DFT results

ordered Ta$_{0.75}$Nb$_{0.25}$CoGe (P-43m), [110] axis strained uniaxially by +1% by rVV10 => calculated energy gap 1.1 eV
AuLiH$_{2}$ (R-3m) by r²SCAN => calculated energy gap 0.7 eV
IrInO4 (P21/c) by HSE06 (remark: doubtful) => calculated energy gap 0.5 eV
IrPS (P2$_{1}$3), +3.6% [001] uniaxial strain, lateral dimensions fixed by GW (G₀W₀@HSE06) => calculated energy gap 2.5 eV
PbMg4Te2SSe2 (Cm) by HSE06 => calculated energy gap 2.0 eV
Cu$_{2}$YLaS$_{4}$ (P-3m1), -0.75% equibiaxial strain in (11-20) by optB88-vdW => calculated energy gap 1.8 eV
CuSiAsS (R3m) by HLE17 => calculated energy gap 0.6 eV
SnZr$_{4}$C$_{2}$Sb (P-6m2) by r²SCAN => calculated energy gap 0.0 eV